First-principles data

MoAl5 (space group R-3c) | MS1 | mean density of states in a window of roughly ±0.4 eV centred on EF 0.273 states/eV per atom
ordered Sn0.5Ge0.4Si0.1 (space group #44), at 4 GPa | PBEsol | wavenumber of the lowest-lying optical phonon at the Brillouin zone centre (negative if imaginary) 23.43 1/cm
Na6OSe2 (space group P-3m1) | HSE06 (remark: without LO-TO splitting) | highest-frequency Γ mode without LO–TO splitting 396 1/cm
C (space group Fd-3m), -1.5% uniaxial strain along [110] | r²SCAN | total energy per atom referenced to zero strain 5.041 meV atom⁻¹ | uniaxial stress (tension positive) -18.70 GPa
YScSi (space group #129) | SCAN | formation energy -0.72 eV/atom
AuMg3Zn2 (space group #38) | PBEsol+D3(BJ) | computed energy gap 0.00 eV
AgGaSn2 (space group #123) | HSEsol | wavenumber of the lowest-lying optical phonon at the Brillouin zone centre (negative if imaginary) 36.87 1/cm
NbB2 (space group P63/mmc) | PET-OMat-S (machine-learned potential) | volume 10.0 Å³/atom
BaSrGeSe4 (space group Pm) | LDA (remark: doubtful: it includes the strain energy of another functional's geometry) | formation energy -1.31 eV/atom
Au3Ni2In (space group #187) | AM05 | mean density of states in a window of roughly ±0.2 eV centred on EF 0.626 states/eV per atom
Ga3AlP3Sb (space group #38) | PET-OMAD-S (machine-learned potential) | volume 22.2 Å³/atom
ZrTi2Se6 (space group #164) | LDA (remark: without LO-TO splitting) | highest-frequency Γ mode without LO–TO splitting 307 1/cm
BaCa3O4 (space group Pm-3m) | SevenNet-0 (machine-learned potential) | formation energy -2.70 eV/atom
ZnTiN2 (space group P3m1), on the lattice of ZnHfN2 | r²SCAN | computed lowest direct bandgap 1.474 eV
InGa4P3As2 (space group R3m), +1.5% uniaxial strain along [11-20], other dimensions held | HSE06 | computed lowest direct bandgap 1.459 eV | total energy per atom referenced to zero strain 2.256 meV atom⁻¹ | uniaxial stress (tension positive) 2.118 GPa
Al3B2NAs4 (space group #160) | r2SCAN+SOC (remark: doubtful: it includes the strain energy of another functional's geometry) | formation energy -0.27 eV/atom